First-principles data

trigonal HfSSe (space group P3m1), neutral hydrogen interstitial, simulation box of 27 atoms by PBE+D3(BJ) -> maximum host-atom displacement 0.123 Å
monoclinic YNbO₄ (space group P2/c), neutral hydrogen interstitial, simulation box of 24 atoms by GGA-PBEsol -> maximum host-atom displacement 0.219 Å
trigonal Hf₂Se₃Te (space group P3m1), neutral hydrogen interstitial, simulation box of 24 atoms by PBE+D3(BJ) -> maximum host-atom displacement 0.153 Å
cubic Al₄AsP₃ (space group P-43m), neutral interstitial arsenic, simulation box of 32 atoms by GGA-PBEsol -> maximum host-atom displacement 1.081 Å
BiSb3Se6 (space group Cm), neutral Sb interstitial, 30-atom cell by PBE+D3(BJ) -> maximum host-atom displacement 0.974 Å
monoclinic ZnSiO₃ (space group C2/m), neutral oxygen vacancy (site 3 of 3), simulation box of 30 atoms by GGA-PBEsol -> maximum host-atom displacement 0.673 Å
tetragonal MgAl₂S₂Se₂ (space group I4₁md), neutral interstitial magnesium, simulation box of 28 atoms by GGA-PBEsol -> maximum host-atom displacement 1.735 Å
tetragonal Zr₂GeSiO₈ (space group I-4), neutral oxygen vacancy (next to 1 Ge), simulation box of 24 atoms by GGA-PBE -> maximum host-atom displacement 0.365 Å
trigonal W₂SeTe₃ (space group P3m1), neutral interstitial tungsten, simulation box of 24 atoms by rev-vdW-DF2 -> maximum host-atom displacement 1.360 Å
hexagonal FeGe, neutral interstitial germanium, simulation box of 36 atoms by GGA-PBE -> maximum host-atom displacement 1.186 Å
face-centered cubic Ag, neutral nitrogen interstitial, simulation box of 27 atoms by GGA-PBE -> maximum host-atom displacement 0.127 Å
L10 NiFe (space group P4/mmm), neutral B interstitial, 32-atom cell by GGA-PBEsol -> maximum host-atom displacement 0.147 Å
MgGeN2 (space group P3m1), neutral O interstitial, under +2% of biaxial strain in the (0001) plane (on the ordered crystal's own axes), 36-atom cell by GGA-PBEsol -> maximum host-atom displacement 0.616 Å
rhombohedral Zr₃Si₃N₈ (space group R3), neutral oxygen interstitial, simulation box of 28 atoms by GGA-PBEsol -> maximum host-atom displacement 0.785 Å
fergusonite LaNbO4 (space group C2/c), neutral Nb interstitial, 24-atom cell by GGA-PBEsol -> maximum host-atom displacement 0.312 Å
tetragonal KCu₄Se₃ (space group P4/mmm), neutral nitrogen interstitial, simulation box of 32 atoms by r²SCAN -> maximum host-atom displacement 0.844 Å
B1 BaS, neutral lithium interstitial, simulation box of 32 atoms by GGA-PBE -> maximum host-atom displacement 0.259 Å
orthorhombic ZnS (space group Imm2), neutral hydrogen interstitial, biaxial ε_∥ = +0.75% on (110), 32 atoms/cell by GGA-PBEsol -> maximum host-atom displacement 0.578 Å
HfCo2 (space group Fd-3m), neutral H interstitial, 24-atom cell by GGA-PBEsol -> maximum host-atom displacement 0.093 Å
orthorhombic CoNiB₂ (space group Amm2), neutral boron vacancy (site 1 of 2), simulation box of 24 atoms by GGA-PBE -> maximum host-atom displacement 0.106 Å
monoclinic Na₂Au₂PbGe (space group Cm), neutral boron interstitial, simulation box of 24 atoms by GGA-PBE -> maximum host-atom displacement 0.404 Å
vacancy-ordered double perovskite Rb2WCl6 (space group Fm-3m), neutral W interstitial, 36-atom cell by r²SCAN -> maximum host-atom displacement 1.077 Å
Hf2S2SeTe (space group P3m1), neutral Te interstitial, 24-atom cell by r2SCAN+D3(BJ) -> maximum host-atom displacement 1.367 Å
MoTaS4 (space group P-6m2), neutral H interstitial, 24-atom cell by rev-vdW-DF2 -> maximum host-atom displacement 0.039 Å